Calculated properties

YSc2O4 (Cmcm) by DFT (r2SCAN) → density of states within about 0.4 eV of the Fermi energy 0.222 states/eV per atom
Ta3WS6Te2 (P1) by rev-vdW-DF2 → density of states within about 0.4 eV of the Fermi energy 0.525 states/eV per atom
CeRuAsO (P4/nmm) by hybrid DFT (HSE06) → density of states within about 0.2 eV of the Fermi energy 0.182 states/eV per atom, spin polarisation near the Fermi level 11.45 %, maximum site-projected spin moment 0.857 μB
Fe3Te4 (R-3), point defect P_Te (3-fold site), substituted fraction x = 1/16 by PBEsol+DMFT → largest long-lived d-shell local moment in the paramagnetic state 1.635 μB, maximum instantaneous local moment of a d shell 2.300 μB